Calculated properties

* Y3Zn4Ga4 [C2/m], neutral O interstitial, 33-atom cell, from the pure elements: DFT-PBEsol defect formation energy -3.45 eV
* monoclinic AgBaLaS₃ [P2₁/m], neutral sulfur on the silver site, vs. pure elements, 24 atoms/cell: PBEsol+D3(BJ) (remark: doubtful: it includes the strain energy of another functional's geometry) defect formation energy 0.79 eV
* orthorhombic C₄Ta₃Zr [Pmmm], neutral missing tantalum atom (site 2 of 2), vs. pure elements, 32 atoms/cell: hybrid DFT (HSE06) (remark: doubtful: it includes the strain energy of another functional's geometry) defect formation energy 5.44 eV
* tetragonal AgFeSc₂ [P4/mmm], neutral native silver interstitial, vs. pure elements, 32 atoms/cell: hybrid DFT (HSE06) (remark: doubtful: it includes the strain energy of another functional's geometry) defect formation energy 3.03 eV
* tetragonal Ba₂CaCu₂O₆Zn [P4/mmm], neutral native zinc interstitial, vs. pure elements, 48 atoms/cell: DFT (r2SCAN) (remark: doubtful: the cell, or its vacuum, may be too small for this result) defect formation energy 0.40 eV
* Ba3MgLa3Se8 [R-3m], neutral Ba vacancy, 30-atom cell, from the pure elements: hybrid DFT (HSE06) (remark: doubtful: it includes the strain energy of another functional's geometry) defect formation energy 2.30 eV
* Pd12Ag3Ge [P4/mmm], neutral Ge-on-Pd antisite (site 1 of 5), 32-atom cell, from the pure elements: DFT (r2SCAN) defect formation energy -1.11 eV
* Sc2PtSn [P21/m], neutral Sc vacancy (next to 4 Pt, 5 Sc and 3 Sn), 32-atom cell, from the pure elements: MACE-MPA-0 (machine-learned potential) defect formation energy 2.35 eV
* tetragonal BrCsO₄ [I4₁/amd], neutral missing oxygen atom, vs. pure elements, 24 atoms/cell: DFT (LDA) (remark: doubtful: it includes the strain energy of another functional's geometry) defect formation energy -0.25 eV
* trigonal CMoNZr [P3], neutral molybdenum on the zirconium site (3-fold site), vs. pure elements, 36 atoms/cell: MS1 (remark: doubtful: it includes the strain energy of another functional's geometry) defect formation energy 1.03 eV
* InSbSTe2 [P1], neutral Te vacancy (site 2 of 4), 30-atom cell, from the pure elements: HSE06+D3(BJ) (remark: doubtful: it includes the strain energy of another functional's geometry) defect formation energy 1.37 eV
* monoclinic InLaSr₂Te₄ [P2/m], neutral lanthanum on the strontium site (site 1 of 2), vs. pure elements, 32 atoms/cell: DFT-PBEsol defect formation energy 0.04 eV
* Ta4CuGa [I422], neutral Ta-on-Ga antisite, 24-atom cell, from the pure elements: DFT (r2SCAN) defect formation energy 3.06 eV
* tetragonal Au₃Ba₂GeSn₄ [P4̄m2], neutral tin on the gold site (5-fold site), vs. pure elements, 30 atoms/cell: DFT (r2SCAN) defect formation energy 0.87 eV
* half-Heusler AsIrZr, neutral missing arsenic atom, vs. pure elements, 48 atoms/cell: hybrid DFT (HSE06) (remark: doubtful: it includes the strain energy of another functional's geometry) defect formation energy 5.56 eV
* tetragonal LaSeSn [P4/nmm], neutral missing lanthanum atom, vs. pure elements, 24 atoms/cell: hybrid DFT (HSE06) (remark: doubtful: it includes the strain energy of another functional's geometry) defect formation energy 5.60 eV